First-principles data

In4GaP5 (Cm), neutral In-on-P antisite (site 1 of 5), 30-atom cell, from the pure elements
functional: PET-OMat-S (machine-learned potential)
E$_{f}$: 2.6 eV

GaIn$_{2}$P$_{3}$(100) (I$\bar{4}$m2), film 6.1 angstroms in thickness
functional: HSE06@PBE
computed E$_{gap}$: 1.0 eV